A Ga atom (bonded to 4 O at 1.83 to 1.85 Å) in amorphous oxide of In and Ga in the atomic ratio 1:5 (pristine structure from quench run 6) was studied in r2SCAN with semicore states (remark: such values missed their lab check; a learned potential made the glass), where its ⁷¹Ga quadrupole coupling constant (C_Q) equals 5.8 MHz.